{"formula": "lithium nitridoborate (Li3BN2)", "sg": "P4_2/mnm", "xc": "derived from HSE06, and from the study of self-trapping (r2SCAN, with the carrier's self-interaction removed)", "calculated energy gap minus the level depth of the self-trapped hole polaron [eV]": 3.52}
{"formula": "cadmium pyroniobate (Cd2Nb2O7)", "sg": "Fd-3m", "case": "(331) surface plane", "xc": "r2SCAN meta-GGA", "remark": "may be polar", "surface formation energy [J/m^2]": 1.28}
{"formula": "La2FeAlO6", "sg": "R-3", "case": "O self-interstitial (O_i)", "xc": "r2SCAN+U", "interstitial oxygen binding energy [eV]": -1.63, "volume change on inserting one O atom [Å³]": 12.2, "change in total magnetization of the cell upon insertion of one O atom [μB]": 0.00, "magnitude of the relaxation volume of a single O interstitial [Å³]": 12.18}
{"formula": "Zn16SnSi7O32", "sg": "I-4", "xc": "r2SCANh", "formation energy per atom [eV/atom]": -2.19}